scalar-relativistic MP2 predicts that a free pair of neutral potassium and thallium atoms (lowest state found, E(AB) − E(A) − E(B)) (remark: not checked against measurements) has an interatomic potential energy U(r) at r = 0.4 Å of 4134.7 eV, an interatomic potential energy U(r) at r = 0.45 Å of 2935.0 eV, an interatomic potential energy U(r) at r = 0.5 Å of 2142.1 eV, an interatomic potential energy U(r) at r = 0.6 Å of 1221.5 eV, an interatomic potential energy U(r) at r = 0.7 Å of 720.7 eV and an interatomic potential energy U(r) at r = 0.8 Å of 436.1 eV.

r²SCAN ΔSCF on HSE06 geometries gives a Si atom (bonded to 3 O at 1.63 to 1.64 Å and 1 Si at 2.55 Å; 1.4 Å from the defect's centre; 4.5 Å into the amorphous SiO2 from the interface) at an O vacancy (charge 0; 5.5 Å into the amorphous SiO2 from the interface) in a stack of SiO2/Si(110) (remark: atoms' shifts narrowly missed their lab check; one small model of the interface; the frozen core made Si's shifts 12% too large in test molecules; includes this model's interface dipole) a silicon 2p core-electron binding energy relative to its average inside the Si with the defect absent of 3.40 eV.

r²SCAN ΔSCF on r²SCAN+rVV10 geometries gives a C atom (in C8H13Pt; bonded to H, 2 C and Pt, and to Mo of the surface) of the adsorbed product of the step Pt(MeCp)Me3 → Pt(MeCp)Me2* + Me* on clean (110) surface of molybdenum (surface coverage 0.89 nm⁻²) (remark: not checked against measurements; the product may have lower forms) a core-level C 1s binding-energy shift (relative to C bonded to H, 2 C and Pt in gaseous Pt(MeCp)Me3, 1.43, 1.43 and 2.33 Å from its heavy neighbours, after adding the adsorbate-free surface's work function) of -1.02 eV, an initial-state part of the C 1s shift (relative to C bonded to H, 2 C and Pt in gaseous Pt(MeCp)Me3, 1.43, 1.43 and 2.33 Å from its heavy neighbours, after adding the adsorbate-free surface's work function) of 1.40 eV and a final-state (screening) part of the C 1s shift (relative to C bonded to H, 2 C and Pt in gaseous Pt(MeCp)Me3, 1.43, 1.43 and 2.33 Å from its heavy neighbours, after adding the adsorbate-free surface's work function) of -2.42 eV.

LAK gives Sc3TlC (Pm-3m, no. 221) (DFT-r2SCAN optimised crystal structure) (remark: its Fermi surface is small, so slight doping could change this greatly) a ⟨v_F⟩ of 2.50 ×10⁵ m/s.

r2SCAN meta-GGA gives Al (Fm-3m) (under a constant hydrostatic pressure of 4 GPa, in tension along [111], other stresses relaxed, stress and strain counted from the hydrostatic state) (remark: not checked against measurements; in r2SCAN an instability sets in before the peak) a theoretical tensile strength, taken at the first true-stress peak of 16.1 GPa and a critical engineering strain ε_c at peak tensile stress of 25 %.

rev-vdW-DF2//r²SCAN+rVV10 gives the reaction MoCl5 → MoCl4* + Cl* at a full inhibitor layer of aniline (bound by aniline + OH* → C6H6N* + H2O; 2.7 per nm²), less one molecule per cell, on amorphous MoO3 with 4.1 OH per nm² (a model of molybdenum's native oxide) (1.46 nm² cell) (remark: not checked against measurements; a structure isn't fully relaxed; from a constrained structure, not a true saddle; one patch of a glass that a learned potential made) an energy of the transition state with respect to the separated reactants of -0.58 eV, an activation barrier from the adsorbed state of 1.08 eV and an E_TS(inhibited) − E_TS(uninhibited), each at its best site of 0.17 eV.

rev-vdW-DF2 predicts that BH3 adsorbed on Rh(111) precovered with 4.0 Cl per nm² (1.01 nm² cell) (remark: this method missed its lab check on clean surfaces) has an adsorption energy ΔE_ads (exothermic negative) of -2.39 eV and a ΔE_ads relative to the clean surface (positive = weaker adsorption) of 0.30 eV.

B3LYP-D4/C-PCM with 12 explicit outer waters predicts that aqueous C2HF3O2 (singlet, protonated at carboxyl O; ligand, in any protonation state: trifluoroacetate) (remark: a species often fell apart among outer waters) has a n_HB donated to outer-shell waters of 1 and a count of accepted hydrogen bonds from outer-sphere water of 2.

DD-PBE0 on HSE06 geometries predicts that an O_C center in cubic diamond (C) (q = +1, S = 1/2, approximately C_3v symmetry) has a total carbon spin population of 0.92 electrons and a total oxygen spin population of 0.08 electrons.

ωB97M-V//PBE0-D3(BJ) predicts that the gas-phase reaction Pt(MeCp)Me3 + SiH4 → Pt(MeCp)HMe2 + SiH3Me (remark: not checked against measurements) has a heat of reaction at 298 K (ΔH, negative if exothermic) of -56.6 kJ/mol, a ΔG (298 K, 1 bar) of -61 kJ/mol, a ΔG (500 K, 1 bar) of -65 kJ/mol and a ΔG (700 K, 1 bar) of -69 kJ/mol.

ωB97M-V//ωB97X-D3(BJ) gives gaseous SnCl3(OEt) (name: trichloro(ethoxo)tin) (remark: not checked against measurements; the ion is at best metastable) an AIE of 9.79 eV.

ωB97X-D3(BJ) predicts that gaseous Hf(NMe2)2(OEt)⁻ (singlet, anion of: bis(dimethylamido)(ethoxo)hafnium) has a net Hirshfeld charge on the Hf atom of 0.17 e, an algebraically smallest sum of Hirshfeld atomic charges over one N(CH₃)₂ ligand of -0.42 e, a highest charge on one dimethylamino ligand from Hirshfeld population analysis of -0.36 e and a Hirshfeld partial charge of the ethoxo group of -0.39 e.